Simulation summary

Task: estimate the r²SCAN result for H(i) in C6 Lu1 Ta5 [C2/m].
Answer: single-atom hydrogen binding energy in the host -1.69 eV, volume occupied by a single inserted H atom 3.8 Å³ and net spin moment change of the simulation cell after inserting one hydrogen atom 0.00 μB

Task: estimate the r²SCAN result for Ca2 Cu6 La9 N12 Ra1 [Amm2].
Answer: E_form -1.04 eV per atom

Task: estimate the r2SCAN+U result for Ruddlesden-Popper Sr3Fe2O6 [I4/mmm].
Answer: crystal density 5.14 g/cm3 and energy relative to competing phases -19 meV/atom

Q: What does r²SCAN give for the F2 Se1 Sr2 (01-13) surface [P-3m1]?
A: The specific surface energy is 0.52 J m-2.